Computed values

crystal  system  method  remark  result
first transition state in the aqueous oxidation of the Si-Si bond of Si(OSiH3)2(SiH3)-SiH3 (a cluster model of silicon under its native oxide) by H2O2  3 further explicit waters, etchant at 1 mol/L, multistep oxidation; at this point: Si-O forms and H transfer  B3LYP-D4/C-PCM  -  interatomic distance r(Si-Si) for the bond to the departing group 2.355 Å; magnitude of the imaginary frequency ν‡ 376 cm-1; d(Si–O) of the forming bond 1.999 Å; angle of the bond being formed to the leaving-group bond 86 °
first intermediate in the aqueous cleavage of the Si-Si bond of Si(OH)3-SiH3 (a cluster model of silicon) by OH⁻  1 further explicit water, etchant at 1 mol/L, associative path; at this point: adduct  B3LYP-D4/C-PCM  -  interatomic distance r(Si-Si) for the bond to the departing group 2.367 Å
second transition state in the aqueous cleavage of the Si-Si bond of SiH3-SiH3 (a cluster model of silicon) by OH⁻ with N(CH3)4⁺  3 further explicit waters, etchant at 1 mol/L, its parts already together, associative path; at this point: Si-Si breaks  B3LYP-D4/C-PCM  -  interatomic distance r(Si-Si) for the bond to the departing group 2.732 Å; magnitude of the imaginary frequency ν‡ 128 cm-1
the third transition state in the aqueous cleavage of the Si-Si bond of Si(SiH3)2(OH)-SiH3 (a cluster model of silicon) by water (helped by ethylenediamine)  3 further explicit waters, etchant at 1 mol/L, associative path; at this point: H transfer  B3LYP-D4/C-PCM  -  interatomic distance r(Si-Si) for the bond to the departing group 3.965 Å; magnitude of the imaginary frequency ν‡ 1122 cm-1
second transition state in the aqueous oxidation of the Si-Si bond of SiH-Si at a corner of a ten-atom cage cut from silicon and capped with H, as on a (111) face (a cluster model of silicon) by HO2⁻  3 further explicit waters, etchant at 1 mol/L, multistep oxidation; at this point: Si-O forms, Si-Si breaks and O-O breaks  B3LYP-D4/C-PCM  -  interatomic distance r(Si-Si) for the bond to the departing group 2.532 Å; magnitude of the imaginary frequency ν‡ 375 cm-1; d(Si–O) of the forming bond 2.575 Å; angle of the bond being formed to the leaving-group bond 40 °
the first transition state in the aqueous cleavage of the Si-Si bond of Si(SiH3)(OH)2-SiH3 (a cluster model of silicon) by water  3 further explicit waters, in pure water, direct path with no adduct; at this point: Si-O forms, Si-Si breaks and H transfer  B3LYP-D4/C-PCM  -  interatomic distance r(Si-Si) for the bond to the departing group 3.136 Å; magnitude of the imaginary frequency ν‡ 77 cm-1; d(Si–O) of the forming bond 1.709 Å; angle of the bond being formed to the leaving-group bond 177 °
third transition state in the aqueous cleavage of the Si-Si bond of Si(SiH3)2F-SiH3 (a cluster model of silicon) by F⁻  3 further explicit waters, etchant at 1 mol/L, associative path; at this point: Si-O forms and H transfer  B3LYP-D4/C-PCM  -  interatomic distance r(Si-Si) for the bond to the departing group 4.384 Å; magnitude of the imaginary frequency ν‡ 238 cm-1; d(Si–O) of the forming bond 2.141 Å; angle of the bond being formed to the leaving-group bond 41 °
third intermediate in the aqueous cleavage of the Si-Si bond of SiH2(OH)-Si(OH)3 (a cluster model of silicon) by HF2⁻  3 further explicit waters, etchant at 1 mol/L, associative path; at this point: with the bond broken and a new group on the center  B3LYP-D4/C-PCM  -  interatomic distance r(Si-Si) for the bond to the departing group 5.183 Å
the first intermediate in the aqueous cleavage of the Si-Si bond of SiH2(OH)-Si(SiH3)2GeH3 (a cluster model of SiGe) by HF  3 further explicit waters, etchant at 1 mol/L, associative path; at this point: adduct  B3LYP-D4/C-PCM  -  interatomic distance r(Si-Si) for the bond to the departing group 2.365 Å; Si–F bond distance (new bond) 1.814 Å; new bond–leaving group bond angle 90 °
transition state in the aqueous cleavage of the Si-Si bond of SiH(SiH3)2-SiH3 (a cluster model of silicon) by HF with HCl  3 further explicit waters, etchant at 1 mol/L, its parts already together, direct path with no adduct; at this point: Si-F forms, Si-Si breaks and 2 H transfers  B3LYP-D4/C-PCM  -  interatomic distance r(Si-Si) for the bond to the departing group 2.887 Å; magnitude of the imaginary frequency ν‡ 154 cm-1; d(Si–F) of the forming bond 1.772 Å; angle of the bond being formed to the leaving-group bond 177 °
the second intermediate in the aqueous cleavage of the Si-Si bond of Si(OSiH3)3-SiH3 (a cluster model of silicon under its native oxide) by water  3 further explicit waters, in pure water, associative path; at this point: adduct  B3LYP-D4/C-PCM  -  interatomic distance r(Si-Si) for the bond to the departing group 2.396 Å
gas-phase oxidative addition Ir(MeCp) + Si2H6 → Ir(MeCp)(SiH3)2  -  ωB97X-D3(BJ)  -  internuclear distance R(Si–Si) of the broken bond in the product structure 3.10 Å; Mayer bond index of the former Si–Si bond in the product 0.12; Ir-Si distance (shorter new bond in the product) 2.34 Å; Ir-Si Mayer bond order (shorter new bond in the product) 0.97; Ir-Si distance (longer new bond in the product) 2.35 Å; Ir-Si Mayer bond order (longer new bond in the product) 0.97
the fourth intermediate in the aqueous cleavage of the Si-Si bond of Si(NH2)3-SiH3 (a cluster model of silicon-rich nitride) by HF  3 further explicit waters, etchant at 1 mol/L, associative path; at this point: adduct  B3LYP-D4/C-PCM  -  interatomic distance r(Si-Si) for the bond to the departing group 2.427 Å
second transition state in the aqueous cleavage of the Si-Si bond of SiH(OH)2-SiH3 (a cluster model of silicon) by water  3 further explicit waters, in pure water, direct path with no adduct; at this point: 2 H transfers  B3LYP-D4/C-PCM  -  interatomic distance r(Si-Si) for the bond to the departing group 4.263 Å; magnitude of the imaginary frequency ν‡ 747 cm-1
first transition state in the aqueous cleavage of the Si-Si bond of Si(OH)3-SiH3 (a cluster model of silicon) by HF  2 further explicit waters, etchant at 1 mol/L, associative path; at this point: Si-F forms and 2 H transfers  B3LYP-D4/C-PCM  -  interatomic distance r(Si-Si) for the bond to the departing group 2.347 Å; magnitude of the imaginary frequency ν‡ 330 cm-1; d(Si–F) of the forming bond 1.882 Å; angle of the bond being formed to the leaving-group bond 84 °
intermediate in the aqueous cleavage of the Si-Si bond of Si(BH3⁻)(SiH3)(OH)-SiH3 (a cluster model of silicon with boron) by HF2⁻  3 further explicit waters, etchant at 1 mol/L, direct path with no adduct; at this point: with the bond broken and a new group on the center  B3LYP-D4/C-PCM  continuum solvation is poor at so high a charge  interatomic distance r(Si-Si) for the bond to the departing group 4.176 Å; Si–F bond distance (new bond) 1.673 Å; new bond–leaving group bond angle 92 °
transition state in the aqueous oxidation of the Si-Si bond of Si(SiH3)2(OH)-SiH3 (a cluster model of silicon) by H2O2  no further explicit waters, etchant at 1 mol/L, one-step oxidation; at this point: 2 Si-O bonds form, Si-Si breaks, O-O breaks and H transfer  B3LYP-D4/C-PCM  a closed shell was kept, though an open one is lower  interatomic distance r(Si-Si) for the bond to the departing group 2.484 Å; magnitude of the imaginary frequency ν‡ 529 cm-1; d(Si–O) of the forming bond 1.979 Å; angle of the bond being formed to the leaving-group bond 68 °
the intermediate in the aqueous cleavage of the Si-Si bond of SiH(SiH3)2-SiH3 (a cluster model of silicon) by two HF  3 further explicit waters, etchant at 1 mol/L, its parts already together, associative path; at this point: adduct  B3LYP-D4/C-PCM  -  interatomic distance r(Si-Si) for the bond to the departing group 2.344 Å; Si–F bond distance (new bond) 1.777 Å; new bond–leaving group bond angle 95 °
intermediate in the aqueous oxidation of the Si-Si bond of Si(SiH3)(OH)2-SiH3 (a cluster model of silicon) by HO2⁻  3 further explicit waters, etchant at 1 mol/L, multistep oxidation; at this point: adduct  B3LYP-D4/C-PCM  -  interatomic distance r(Si-Si) for the bond to the departing group 2.368 Å
the first transition state in the aqueous cleavage of the Si-Si bond of Si(SiH3)(CH3)(OH)-SiH3 (a cluster model of silicon with carbon) by HF2⁻  3 further explicit waters, etchant at 1 mol/L, associative path; at this point: Si-F forms  B3LYP-D4/C-PCM  -  interatomic distance r(Si-Si) for the bond to the departing group 2.348 Å; magnitude of the imaginary frequency ν‡ 114 cm-1; d(Si–F) of the forming bond 2.103 Å; angle of the bond being formed to the leaving-group bond 78 °
intermediate in the aqueous cleavage of the Si-Si bond of Si(SiH3)(OH)2-SiH3 (a cluster model of silicon) by water  3 further explicit waters, in pure water, direct path with no adduct; at this point: with the bond broken and a new group on the center  B3LYP-D4/C-PCM  -  interatomic distance r(Si-Si) for the bond to the departing group 4.114 Å
the first transition state in the aqueous oxidation of the Si-Si bond of SiH2(OH)-Si(SiH3)2GeH3 (a cluster model of SiGe) by H2O2  3 further explicit waters, etchant at 1 mol/L, multistep oxidation; at this point: Si-O forms and H transfer  B3LYP-D4/C-PCM  -  interatomic distance r(Si-Si) for the bond to the departing group 2.363 Å; magnitude of the imaginary frequency ν‡ 388 cm-1; d(Si–O) of the forming bond 1.993 Å; angle of the bond being formed to the leaving-group bond 86 °
first transition state in the aqueous oxidation of the Si-Si bond of Si(SiH3)(SnH3)(OH)-SiH3 (a cluster model of SiGeSn) by HO2⁻  3 further explicit waters, etchant at 1 mol/L, multistep oxidation; at this point: Si-O forms  B3LYP-D4/C-PCM  -  interatomic distance r(Si-Si) for the bond to the departing group 2.353 Å; magnitude of the imaginary frequency ν‡ 37 cm-1
second transition state in the aqueous cleavage of the Si-Si bond of SiH-Si under the dimer of a nine-atom cage cut from Si(100) and capped with H (a cluster model of silicon) by F⁻  3 further explicit waters, etchant at 1 mol/L, direct path with no adduct; at this point: H transfer  B3LYP-D4/C-PCM  -  interatomic distance r(Si-Si) for the bond to the departing group 4.478 Å; magnitude of the imaginary frequency ν‡ 1590 cm-1